DFT results

ωB97M-V/SMD//B3LYP-D4 with no outer waters run on dication [MoO2(H2O)4]²⁺ in water, singlet with a distorted octahedral ligand arrangement finished: Wiberg bond index for Mo–O(oxido) = 1.94, smallest WBI between Mo and a coordinated water molecule = 0.24, maximum Mo–OH₂ Wiberg bond index = 0.40